Simulation summary

B2GP-PLYP-D3(BJ)//ωB97X-D3(BJ) gives electron-impact dissociative attachment of MoF2(OH) gas forming MoF(OH) and F⁻ (remark: not checked against measurements) a thermodynamic threshold energy at 0 K of 2.14 eV.
RPBE//rev-vdW-DF2 gives the reaction NH3* + O* → NH2* + OH* on Ru(0001) (remark: not checked against measurements) a surface reaction energy ΔE, each adsorbate in its own cell of 0.66 eV.
r2SCAN predicts that Si [Fd-3m] (in shear on (111) along [1-10], other stresses relaxed) has a true stress in shear at 1.4% strain of 0.85 GPa, a true stress in shear at 3.5% strain of 2.11 GPa, a true stress in shear at 7% strain of 4.16 GPa, a true stress in shear at 10.5% strain of 6.01 GPa, a true stress in shear at 14% strain of 7.51 GPa and a true stress in shear at 17.5% strain of 8.64 GPa.
HSE06-D3//r²SCAN+rVV10 gives C2H4 on β-Si3N4(0001) with 6.0 F and 6.0 NH per nm² (0.67 intact molecules per nm²) (remark: not checked against measurements) an adsorption energy (negative if bound) of -0.29 eV.
r2SCAN predicts that interstitial N at the coincidence interface of C54 TiSi2(001) with Si-terminated 3C-SiC(111) (area per solute 0.59 nm², commensurate at 3:7 surface cells, twist angle of 10.7°, in-plane strains of 1.6% and 1% in SiC, lattice axes labelled a < b < c) (remark: this method missed its lab check; an idealized interface, with no sites tried inside the SiC) has a Rice-Wang embrittlement energy per solute atom, signed negative for embrittlers and positive for cohesion enhancers, solute ending up on the TiSi2 fracture surface of 0.32 eV and a change in ideal work of separation per unit area on solute segregation, solute remaining on the TiSi2 surface of 0.09 J/m².
r2SCAN predicts that a hole-induced peroxide defect (self-trapped holes, net charge +2) in amorphous In-Ga-Zn oxide of atomic ratio In:Ga:Zn = 1:2:1 (averaged over sites at the valence band maximum, Fermi level at the CBM, relative to the defect-free film) (remark: a learned potential made the glass; not checked against measurements, and a related check on crystals missed) has a defect formation energy E^f[X^q] for q = +2 of 3.20 eV.
scalar-relativistic Hartree-Fock predicts that an isolated pair of neutral Y and Rh atoms (lowest electronic state found, relative to the separate atoms) (remark: not checked against measurements) has an interaction energy at a separation of 1.3 Å of 42.23 eV, an interaction energy at a separation of 1.4 Å of 25.19 eV, an interaction energy at a separation of 1.5 Å of 14.61 eV, an interaction energy at a separation of 1.6 Å of 8.174 eV, an interaction energy at a separation of 1.8 Å of 2.275 eV and an interaction energy at a separation of 2 Å of 0.588 eV.
PBEsol predicts that the band of the antisymmetric Hf-O stretch of O bonded to three Hf (mixed with the bend of OH bonded to three Hf; skeletal bend at Hf bonded to three Cl and three O; the 2nd highest in wavenumber of 3 such; one mode per cell) at the reacting site after the step O-H* + HfCl4 → O-HfCl3* + HCl on hydroxylated m-HfO2(001) with 7.6 bridging OH/nm² (lateral cell size 1.1 nm²) (remark: not checked against measurements; the product may have lower forms; less sure, as it couples to atoms that were held; rough, from few k-points) has an infrared intensity per cell, sum of the two in-plane polarizations of 140 km/mol.
r²SCAN-D4//ωB97X-D3(BJ) predicts that the gas-phase ion-pair formation e⁻ + AlCl(SMe) → Al(SMe)⁺ + Cl⁻ + e⁻ (remark: not checked against measurements) has a thermodynamic threshold energy at 0 K of 8.09 eV.
r2SCAN gives slip by 1/6[11-2] on (111) in ZnSe [F-43m] (in the glide set, with 10×10²⁰ free holes per cm³) a length of the slip vector, b of 2.313 Å.
HSE06 ΔSCF on r²SCAN+rVV10 geometries gives a surface Al atom (bonded to 3 N, and to O of the adsorbate; level with the adsorbate-free surface's top heavy atom) beside intact adsorbed acetic acid on AlN(10-10) (clean surface) (adsorbed at an areal density of 1.08/nm²) (remark: its lab check passed, but had no case like this; its calibration, in a metal, may not carry over; at best metastable, as a reacted form is lower) a BE(Al 2p3/2) relative to E_vac of the surface prior to adsorption (single-line experimental calibration) of 77.97 eV.
r2SCAN predicts that an In atom (bonded to 6 O at 2.12 to 2.58 Å) in amorphous 5:1:3 indium-gallium-zinc oxide (pristine structure from quench run 3) (remark: such values missed their lab check, which had only other elements; a learned potential made the glass) has a ¹¹⁵In quadrupolar coupling constant C_Q of 179 MHz and an EFG tensor asymmetry of 0.21.
PBE0-D3(BJ)/SMD//B3LYP-D4 predicts that the aqueous oxidation of the Si-Si bond of SiF-Si at a corner of a ten-atom cage cut from silicon and capped with H, as on a (111) face (a cluster model of silicon) by peracetic acid (3 further explicit waters, etchant at 1 mol/L, multistep oxidation) (remark: this method missed its lab check) has a Gibbs energy of activation at 25 °C taken as the largest increase from the reactants or any preceding minimum of 74.7 kJ/mol and a log10 of the Eyring rate constant per bond (s⁻¹) at 25 °C and 1 M etchant of -0.3.
HSE06 predicts that wurtzite-type ZnO with calcium substituted on 33.3% of the cation sites (stress-free, Zn32Ca16O48 SQS supercell, one configuration) (remark: the same calculation in r2SCAN+rVV10 missed its lab check) has an optical dielectric constant normal to the c-axis of 3.45 and a high-frequency dielectric constant parallel to the c axis of 3.45.
RPBE//r²SCAN+rVV10 predicts that the etch step (*CH2)(*O)2SiF + HF(g) + NH3(g) → (*CH2)(*O)SiF2 + *OH + NH3(g) (HF breaking the Si-O back bond, with NH3 as the proton's relay; CH2 in place of one of the site's O neighbours) on single-silanol-terminated (101) surface of α-cristobalite SiO2 with a hydroxyl density of 4.9 nm⁻² (periodic slab with a lateral area of 1.63 nm²) (remark: not checked against measurements) has a net energy change from isolated reactants to isolated products of 0.57 eV, an overall reaction energy at the best site identified (reactants and products both separated) of -0.04 eV and an energy of reaction from infinitely separated reactants to surface-bound products prior to desorption of 0.41 eV.
r²SCAN+rVV10 gives O-doped layered hexagonal Al0.83Sc0.17N, held flat, with O on 6.25% of anion sites and 2.08% of cation sites vacant for compensation (stress-free, Al39Sc8N45O3 SQS supercell, one configuration) a mean Bader net atomic charge on aluminum of 2.52 e, a mean Bader net atomic charge on scandium of 1.89 e, a mean Bader net atomic charge on nitrogen of -2.41 e and a mean Bader net atomic charge on oxygen of -1.71 e.